monoclinic Al2 Ta1 Ti1 (P2/m, #10)
functional: HISS
volume: 17 Å³/atom

tetragonal Ga1 La3 Zn2 (P4/mmm, #123)
functional: HSEsol
volume: 26 Å³/atom

YP5 (P21/m), -1.6% uniaxial strain along [010]
functional: r²SCAN
volume: 20 Å³/atom

NaCaLaBr6 (P3)
functional: r²SCAN
volume: 28 Å³/atom

orthorhombic O8 Sn3 Zr1 (Pmmm, #47)
functional: PBEsol
volume: 12 Å³/atom

rhombohedral Ba1 Cu1 Ir1 Ni1 (R3m, #160), biaxial ε_∥ = -0.8%, (0001) plane
functional: r2SCAN+rVV10
volume: 20 Å³/atom

tetragonal Al6 Mo1 V1 (P4/mmm, #123)
functional: r²SCAN
volume: 15 Å³/atom

cubic Co2 Li1 Sn1 (Fm-3m, #225)
functional: rMS-RPBEl
volume: 13 Å³/atom

orthorhombic Be1 Pb2 S1 Se2 (Imm2, #44)
functional: LDA
volume: 22 Å³/atom

trigonal Ba1 La1 Sb2 Zn2 (P-3m1, #164)
functional: PBEsol
volume: 27 Å³/atom

BaTlSb (Cmc21)
functional: r²SCAN
volume: 39 Å³/atom

monoclinic Cu2 Na1 P1 S3 Se1 (Cm, #8)
functional: PBEsol
volume: 19 Å³/atom

rhombohedral C1 Mg1 N2 (R-3m, #166), -1% axial strain in the [11-20] direction
functional: r²SCAN
volume: 11 Å³/atom

tetragonal Ir2 Nb1 Ru1 (P4/mmm, #123)
functional: HSE06
volume: 14 Å³/atom

trigonal Al2 Ga1 P3 (P3m1, #156), 4 GPa
functional: MS0
volume: 20 Å³/atom

tetragonal Se1 Sn4 Te4 Zn1 (I4mm, #107)
functional: r2SCAN+rVV10
volume: 29 Å³/atom